DFT results

Mg3ZnGa2Al3 (P-62m) by HSE06 (remark: without LO-TO splitting) → top optical phonon 279 cm⁻¹
CoIrGe₂ (Pmn2₁) by r2SCAN-L → volume 14.8 Å³ per atom
GaBNAs (P6̄m2) by LDA (remark: doubtful: the gap is so narrow that the bands may be inverted) → mean electron mass 0.10 electron masses
FeCo₂Sn₄ (I4/mmm) by optB88-vdW → density of states within about 0.2 eV of the Fermi level 0.746 states/eV per atom, spin polarisation near the Fermi level -15.49 %, largest spin moment on one atom 1.656 μB
Sr2BiSbO6 (R-3), at 2 GPa by GW (G₀W₀@HSE06) → theoretical band gap 3.99 eV
NdRhIn₂ (Cmcm) by SevenNet-l3i5 (machine-learned potential) (remark: without LO-TO splitting) → top optical phonon 145 cm⁻¹
TaV₂ (Cmcm) by r2SCAN → lowest optical phonon at the zone centre (negative if imaginary) 99.03 cm⁻¹
BaPb₂S₃ (Immm) by optPBE-vdW (remark: doubtful) → mean electron mass 0.27 electron masses
ordered Zn₀.₅Cd₀.₅Al₀.₅Ga₁.₅O₄ (P1̄) by r2SCAN → volume 10.6 Å³ per atom
ordered Zr₀.₂₅Ti₀.₇₅C (Cmmm) by LAK → volume 11.1 Å³ per atom
BAl₃Sb₄ (R3m), at 1.5 GPa by PBEsol → density of states within about 0.2 eV of the Fermi level 0.034 states/eV per atom
HfTaNb4N6 (P-6m2) by GAM → density of states within about 0.4 eV of the Fermi level 0.257 states/eV per atom